crystal & case & method & remark & thermodynamic transition level ε(+1/0) relative to the 4H-SiC valence band maximum [eV] & E$_{CBM}$ − ε(+1/0) in 4H-SiC [eV] & (+1/0) charge transition level above the a-SiO$_{2}$ VBM [eV] & thermodynamic transition level (+1/0), energy below the conduction band minimum of amorphous SiO$_{2}$ [eV] & thermodynamic transition level ε(0/-1) relative to the 4H-SiC valence band maximum [eV] & E$_{CBM}$ − ε(0/-1) in 4H-SiC [eV] \\
\hline
C on Si's site near the interface of SiO2 on the polar faces of 4H-SiC (model 3) & 3.2 Å into the 4H-SiC from interface 1, the Si face, (0001), of 4H-SiC against SiO2, at a site bonded to 4 C & DFT-HSE06 & one site in one model; this method missed its lab check & 0.00 & 3.13 & 2.48 & 4.99 & 2.95 & 0.19 \\